Simulation summary

Crystal	Space group	Case	Method	Remark	Result
monoclinic ZrO2	P21/c	Cl on O's site next to interstitial F	r²SCAN	F_i can rearrange into a lower defect	binding energy (positive if they attract) (Cl_O(+1) + F_i(-1) → Cl_O–F_i(0)) 0.76 eV; binding energy (positive if they attract) (Cl_O(0) + F_i(-1) → Cl_O–F_i(-1)) 0.64 eV
HfO2	Pca21	F on O's site next to Si on Hf's site	r²SCAN	some electrons of F_O–Si_Hf(-2) may be the host's own	binding energy (positive if they attract) (F_O(0) + Si_Hf(-2) → F_O–Si_Hf(-2)) 1.14 eV
α-quartz SiO2	P3221	C on Si's site next to C on Si's site	PBE0	-	binding energy (positive if they attract) (C_Si(0) + C_Si(+1) → C_Si–C_Si(+1)) 1.13 eV
α-Al2O3	#167	Ge_Al–F_O complex	PBE0	some electrons of F_O–Ge_Al(-4) may be the host's own; some electrons of Ge_Al(-3) may be the host's own	binding energy (positive if they attract) (F_O(-1) + Ge_Al(-3) → F_O–Ge_Al(-4)) 2.51 eV
ordered Hf0.5Zr0.5O2	#7	v_O–v_Hf complex, compositionally ordered alloy	r²SCAN	the host may rearrange around v_Hf–v_O(+2); a lower state of v_Hf–v_O(+2) may be missing; v_Hf(0) can rearrange into a lower defect; the host may rearrange around v_Hf(0); v_Hf can rearrange into a lower defect	binding energy (positive if they attract) (v_Hf(0) + v_O(+2) → v_Hf–v_O(+2)) 1.40 eV
β-Si3N4	#176	P_Si–O_N complex	HSE06	the host may rearrange around O_N(-1)	binding energy (positive if they attract) (O_N(-1) + P_Si(+1) → O_N–P_Si(0)) 3.01 eV; binding energy (positive if they attract) (O_N(-1) + P_Si(-1) → O_N–P_Si(-2)) 1.98 eV
beta-Ga2O3	C2/m	In on Ga's site next to a vacancy of Ga	PBE0	In_Ga–v_Ga(-3) may not be converged; In_Ga–v_Ga can rearrange into a lower defect; v_Ga can rearrange into a lower defect	binding energy (positive if they attract) (In_Ga(0) + v_Ga(-3) → In_Ga–v_Ga(-3)) 0.00 eV
zircon-type HfSiO4	-	H_i–Al_Si complex	r²SCAN	-	binding energy (positive if they attract) (Al_Si(0) + H_i(+1) → Al_Si–H_i(+1)) 0.10 eV; binding energy (positive if they attract) (Al_Si(-1) + H_i(+1) → Al_Si–H_i(0)) 0.82 eV; binding energy (positive if they attract) (Al_Si(-1) + H_i(-1) → Al_Si–H_i(-2)) -0.25 eV